{"compound": "LiAgPdCl6", "space_group": "P312", "method": "DFT (r2SCAN)", "volumetric mass density [g/cc]": 3.79, "cohesive energy of the solid [eV per atom]": 2.69}
{"compound": "Mn₂RhPd", "space_group": "Fm-3m", "method": "DFT (r2SCAN)", "volumetric mass density [g/cc]": 9.14, "decomposition energy (negative if stable) [meV/atom]": 20, "cohesive energy of the solid [eV per atom]": 4.46, "density of states at the Fermi energy [per eV per atom]": 0.31}
{"compound": "Ti₃Pt₅", "space_group": "Ibam", "method": "DFT (r2SCAN)", "volumetric mass density [g/cc]": 15.10, "decomposition energy (negative if stable) [meV/atom]": -32, "cohesive energy of the solid [eV per atom]": 6.31, "density of states at the Fermi energy [per eV per atom]": 0.57}
{"compound": "CaZnF4", "space_group": "I4/mcm", "method": "DFT (r2SCAN)", "volumetric mass density [g/cc]": 4.02, "cohesive energy of the solid [eV per atom]": 4.55}
{"compound": "CsHgSO₄", "space_group": "C2/m", "method": "r²SCAN+rVV10", "volumetric mass density [g/cc]": 5.82, "decomposition energy (negative if stable) [meV/atom]": 21, "cohesive energy of the solid [eV per atom]": 3.86}
{"compound": "Mg₈PdHg", "space_group": "P4/mmm", "method": "DFT (r2SCAN)", "volumetric mass density [g/cc]": 4.04, "decomposition energy (negative if stable) [meV/atom]": 52, "cohesive energy of the solid [eV per atom]": 2.02, "density of states at the Fermi energy [per eV per atom]": 0.31}
{"compound": "Y₅Rh₃", "space_group": "P6₃/mcm", "method": "DFT (r2SCAN)", "volumetric mass density [g/cc]": 6.72, "decomposition energy (negative if stable) [meV/atom]": 39, "cohesive energy of the solid [eV per atom]": 5.31, "density of states at the Fermi energy [per eV per atom]": 0.87}
{"compound": "Ca₃Ni₆RuB₂", "space_group": "R-3m", "method": "DFT (r2SCAN)", "volumetric mass density [g/cc]": 6.11, "decomposition energy (negative if stable) [meV/atom]": 41, "cohesive energy of the solid [eV per atom]": 4.66, "density of states at the Fermi energy [per eV per atom]": 0.73}
{"compound": "Cu₆Hg₃Sb₄S₁₂", "space_group": "R3", "method": "DFT (r2SCAN)", "volumetric mass density [g/cc]": 5.66, "decomposition energy (negative if stable) [meV/atom]": 16, "cohesive energy of the solid [eV per atom]": 3.11, "lab value": "density = 5.88 g/cm³ (gruzdevite, calculated from X-ray cell)"}
{"compound": "Tl₃BiAu₂Te₄", "space_group": "C2/m", "method": "r²SCAN+rVV10", "volumetric mass density [g/cc]": 9.33, "cohesive energy of the solid [eV per atom]": 2.92}
{"compound": "AsSeBr", "space_group": "P21/m", "method": "vdW-DF-cx", "volumetric mass density [g/cc]": 4.97, "decomposition energy (negative if stable) [meV/atom]": -25}
{"compound": "CdI2-type MgI2", "space_group": "P-3m1", "method": "r²SCAN+rVV10", "volumetric mass density [g/cc]": 4.49, "decomposition energy (negative if stable) [meV/atom]": -654, "cohesive energy of the solid [eV per atom]": 2.80, "lab value": "density = 4.43 g/cm³ (298 K), cohesive energy = 174.3 kcal/mol (298 K)"}
{"compound": "Mg₃Sc₂Ge₃O₁₂", "space_group": "Ia-3d", "method": "DFT (r2SCAN)", "volumetric mass density [g/cc]": 4.26, "cohesive energy of the solid [eV per atom]": 5.59}
{"compound": "scandium sulphate", "space_group": "R-3c", "method": "r²SCAN+rVV10", "volumetric mass density [g/cc]": 2.55, "decomposition energy (negative if stable) [meV/atom]": -307, "cohesive energy of the solid [eV per atom]": 5.33, "lab value": "Sc2(SO4)3 (R-3): density = 2.58 g/cm³ (293 K)"}
{"compound": "YAl₂Si₂", "space_group": "P-3m1", "method": "DFT (r2SCAN)", "volumetric mass density [g/cc]": 3.31, "decomposition energy (negative if stable) [meV/atom]": -15, "cohesive energy of the solid [eV per atom]": 4.55, "density of states at the Fermi energy [per eV per atom]": 0.31}
{"compound": "TaW", "space_group": "Pm-3m", "method": "DFT (r2SCAN)", "volumetric mass density [g/cc]": 18.03, "decomposition energy (negative if stable) [meV/atom]": 9, "cohesive energy of the solid [eV per atom]": 8.06, "density of states at the Fermi energy [per eV per atom]": 0.78}
{"compound": "TiMo", "space_group": "Pm-3m", "method": "DFT (r2SCAN)", "volumetric mass density [g/cc]": 7.62, "cohesive energy of the solid [eV per atom]": 5.16, "density of states at the Fermi energy [per eV per atom]": 1.81}
{"compound": "HfTi₂N₃", "space_group": "P-3m1", "method": "DFT (r2SCAN)", "volumetric mass density [g/cc]": 8.55, "decomposition energy (negative if stable) [meV/atom]": 37, "cohesive energy of the solid [eV per atom]": 6.91, "density of states at the Fermi energy [per eV per atom]": 0.36}
{"compound": "LiMgBe₃Al", "space_group": "R3m", "method": "DFT (r2SCAN)", "volumetric mass density [g/cc]": 1.86, "decomposition energy (negative if stable) [meV/atom]": 128, "cohesive energy of the solid [eV per atom]": 2.98, "density of states at the Fermi energy [per eV per atom]": 0.15}
{"compound": "Pb₂InS₂I", "space_group": "R3m", "method": "DFT (r2SCAN)", "volumetric mass density [g/cc]": 6.36, "decomposition energy (negative if stable) [meV/atom]": 63, "cohesive energy of the solid [eV per atom]": 3.12}
{"compound": "MoB3", "space_group": "R-3m", "method": "DFT (r2SCAN)", "volumetric mass density [g/cc]": 6.29, "decomposition energy (negative if stable) [meV/atom]": 36, "density of states at the Fermi energy [per eV per atom]": 0.27}
{"compound": "monoclinic copper difluoride", "method": "r²SCAN+rVV10", "volumetric mass density [g/cc]": 4.98, "decomposition energy (negative if stable) [meV/atom]": -193, "cohesive energy of the solid [eV per atom]": 3.82, "lab value": "density = 4.85 g/cm³, cohesive energy = 3.55 eV per atom (heats of formation)"}
{"compound": "CaCrO4", "space_group": "I41/amd", "method": "DFT (r2SCAN)", "volumetric mass density [g/cc]": 3.17, "decomposition energy (negative if stable) [meV/atom]": -173, "cohesive energy of the solid [eV per atom]": 5.35, "lab value": "density = 3.22 g/cm³ (293 K)"}
{"compound": "Ca3CCl", "space_group": "Pm-3m", "method": "DFT (r2SCAN)", "volumetric mass density [g/cc]": 2.14, "density of states at the Fermi energy [per eV per atom]": 0.48}
{"compound": "CsPd2Bi4", "space_group": "P4/mmm", "method": "r²SCAN+rVV10", "volumetric mass density [g/cc]": 8.78, "decomposition energy (negative if stable) [meV/atom]": 107, "cohesive energy of the solid [eV per atom]": 3.07, "density of states at the Fermi energy [per eV per atom]": 0.67}
{"compound": "HfZrZnN", "space_group": "Cmcm", "method": "DFT (r2SCAN)", "volumetric mass density [g/cc]": 9.47, "decomposition energy (negative if stable) [meV/atom]": 69, "cohesive energy of the solid [eV per atom]": 5.68, "density of states at the Fermi energy [per eV per atom]": 0.41}
{"compound": "calcium metagermanate", "space_group": "R-3c", "method": "DFT (r2SCAN)", "volumetric mass density [g/cc]": 5.15, "cohesive energy of the solid [eV per atom]": 5.36, "lab value": "CaGeO3 (perovskite, Pnma): density = 5.17 g/cm³"}
{"compound": "ZnAl₂SiP₄", "space_group": "Pc", "method": "r²SCAN+rVV10", "volumetric mass density [g/cc]": 2.87, "decomposition energy (negative if stable) [meV/atom]": 18, "cohesive energy of the solid [eV per atom]": 4.07}
{"compound": "arsenic monosulfide", "space_group": "I-42m", "method": "r²SCAN+D4", "volumetric mass density [g/cc]": 3.33, "decomposition energy (negative if stable) [meV/atom]": 27, "lab value": "As4S4 (α, P21/c): density = 3.5 g/cm³ (298 K)"}
{"compound": "K₂SnO₂", "space_group": "Pbcn", "method": "DFT (r2SCAN)", "volumetric mass density [g/cc]": 3.47, "decomposition energy (negative if stable) [meV/atom]": 15, "cohesive energy of the solid [eV per atom]": 3.67}
{"compound": "K₂CaGeCl₆", "space_group": "Fm-3m", "method": "r²SCAN+rVV10", "volumetric mass density [g/cc]": 2.30, "decomposition energy (negative if stable) [meV/atom]": 95, "cohesive energy of the solid [eV per atom]": 3.59}
{"compound": "HfAsTe", "space_group": "Immm", "method": "r²SCAN+D4", "volumetric mass density [g/cc]": 9.47, "decomposition energy (negative if stable) [meV/atom]": 10, "density of states at the Fermi energy [per eV per atom]": 0.11}